1. VSiC2 (space group R3m, no. 160): PBEsol orientation-averaged ρλ product 13.69 10⁻¹⁶ Ω m², product of resistivity and electron mean free path in the ab plane 15.83 10⁻¹⁶ Ω m², (ρλ)_c 10.78 10⁻¹⁶ Ω m², Poisson's ratio (Voigt–Reuss–Hill average) 0.306, longitudinal wave speed cL in a polycrystal 9.249 km/s, aggregate shear-wave velocity VS 4.889 km/s
2. BaCuSn2 (space group R-3m, no. 166): PBEsol orientation-averaged ρλ product 22.69 10⁻¹⁶ Ω m², product of resistivity and electron mean free path in the ab plane 20.34 10⁻¹⁶ Ω m², (ρλ)_c 29.48 10⁻¹⁶ Ω m², Poisson's ratio (Voigt–Reuss–Hill average) 0.272, longitudinal wave speed cL in a polycrystal 3.580 km/s, aggregate shear-wave velocity VS 2.004 km/s
3. Ni2CuIn (space group P4/mmm, no. 123): PBEsol orientation-averaged ρλ product 15.65 10⁻¹⁶ Ω m², product of resistivity and electron mean free path in the ab plane 20.01 10⁻¹⁶ Ω m², (ρλ)_c 10.90 10⁻¹⁶ Ω m², Poisson's ratio (Voigt–Reuss–Hill average) 0.312, longitudinal wave speed cL in a polycrystal 5.206 km/s, aggregate shear-wave velocity VS 2.721 km/s
4. AgCuZnAl (space group P4mm): PBEsol orientation-averaged ρλ product 11.53 10⁻¹⁶ Ω m², product of resistivity and electron mean free path in the ab plane 10.63 10⁻¹⁶ Ω m², (ρλ)_c 13.85 10⁻¹⁶ Ω m², Poisson's ratio (Voigt–Reuss–Hill average) 0.362, longitudinal wave speed cL in a polycrystal 4.710 km/s, aggregate shear-wave velocity VS 2.189 km/s